Simulation summary

1. InGaZnO$_{4}$ (amorphous, low density, 5.24 g/cm³), Zn atom (bonded to 5 O; 3.55 Å from the defect) at an O vacancy holding one H (charge +1; as H on metal; the missing O was bonded to 2 In and 1 Zn; nearest metals In at 2.0 Å, In at 2.1 Å, Zn at 2.2 Å, Zn at 3.1 Å and Ga at 3.2 Å): LAK on r²SCAN geometries (remark: such values missed their lab check; a learned potential made the glass) C_Q(⁶⁷Zn) -28.4 MHz
2. bare (110) face of NiAl, F atom (bonded to W; F-W 1.88 Å) of intact adsorbed WF6, surface coverage 1.08 nm⁻²: r²SCAN ΔSCF on r²SCAN+rVV10 geometries (remark: not checked against measurements; partly dissociated, with a bond stretched by over 18%; may be in another magnetic state; at best metastable, as a reacted form is lower) ΔE$_{B}$(F 1s) relative to W-bonded F in WF$_{6}$ gas with the surface's pre-adsorption work function added -5.00 eV, initial-state term of ΔE$_{B}$(F 1s) relative to F attached to W in WF$_{6}$ gas, after adding the work function Φ of the adsorbate-free surface -1.74 eV, final-state contribution to the F 1s core-level shift relative to F bonded to W in gas-phase WF$_{6}$, with the work function of the adsorbate-free surface added -3.26 eV
3. Cl at the Σ5 (210)[001] symmetric tilt grain boundary in fcc Ir, substituting for Ir, 3.03 solute atoms per nm²: PBEsol + spin-orbit coupling + Landauer transport (remark: the same calculation in r2SCAN missed its lab check on pure metals' clean boundaries; may not be converged) increase in resistance-area product over the clean boundary 0.129 fΩ m², specific resistance 0.627 fΩ m², mean electron reflection probability 55.1 %, areal Landauer conductance 0.8784 ×10¹⁵ S/m²
4. the gas-phase dissociative electron attachment e⁻ + RuOBr4 → RuOBr3 + Br⁻: PBE0-D3(BJ)//ωB97X-D3(BJ) (remark: not checked against measurements) 0 K thermochemical threshold energy -2.14 eV